Calculated properties

Calculations on Ag2GeS2Se (Cmc21) with PET-OMat-S (machine-learned potential) yield a shear modulus (VRH average) of 15.04 GPa, an isotropic Young's modulus in the Voigt–Reuss–Hill (VRH) scheme of 40.92 GPa, a Poisson's ratio ν_H in the Hill approximation of 0.360, an aggregate compressional wave velocity V_P of 3.733 km/s, a shear sound speed (polycrystalline) of 1.744 km/s and a Debye temperature derived from elastic moduli of 202.3 K.
With r2SCAN, we obtain for Cu2AlGaSe2Te2 (No. 5) a shear modulus (VRH average) of 29.15 GPa, an isotropic Young's modulus in the Voigt–Reuss–Hill (VRH) scheme of 75.52 GPa, an energy of mixing ΔE_mix (reference states: CuAlSeTe and CuGaSeTe, both in space group I212121) of 0.752 meV atom⁻¹, a Poisson's ratio ν_H in the Hill approximation of 0.295, an aggregate compressional wave velocity V_P of 4.312 km/s and a shear sound speed (polycrystalline) of 2.324 km/s.
With MACE-MPA-0 (machine-learned potential), we obtain for MnFe3Co3 (R3m) a shear modulus (VRH average) of 54.03 GPa, an isotropic Young's modulus in the Voigt–Reuss–Hill (VRH) scheme of 141.9 GPa, a C11 of 253.1 GPa, a C12 of 81.56 GPa, a C13 of 43.72 GPa and a C33 of 295.6 GPa.
With LDA, we obtain for TiRhAs (No. 216) a shear modulus (VRH average) of 61.79 GPa, an isotropic Young's modulus in the Voigt–Reuss–Hill (VRH) scheme of 166.7 GPa, a C11 of 241.3 GPa, a C12 of 154.6 GPa, a C44 of 78.36 GPa and a Poisson's ratio ν_H in the Hill approximation of 0.349.